4H-SiC (P63mc), Mn on Si's site, 4H polytype, charge -2, spin 5/2, on the hexagonal site of Si, about C3v symmetry, nucleus: C with 4 Si at 1.86 to 1.90 Å, 4.78 Å from the atom with the most spin, mean of 9 alike | DD-PBE0 on HSE06 geometries | isotropic ¹³C hyperfine coupling a 2.13 MHz | axial ¹³C hyperfine coupling b (A∥ = a + 2b) 0.34 MHz | net spin on the atom (in its Voronoi cell) 0.010 electrons